Simulation summary

| compound | symmetry | case | method | remark | A_iso(¹⁷⁷Hf) [MHz] | ¹⁷⁷Hf anisotropic hyperfine parameter b (A∥ = a + 2b) [MHz] |
|---|---|---|---|---|---|---|
| monoclinic HfO2 | P21/c | Ca on Hf's site next to Sn on Hf's site, charge -1, spin 1/2, about C1 symmetry, nucleus: Hf with 7 O at 2.04 to 2.21 Å, 3.14 Å from the atom with the most spin | PBEsol on HSE06 geometries | this charge is never the stable one; the isotropic part lacks core polarization | -8.22 | -0.36 |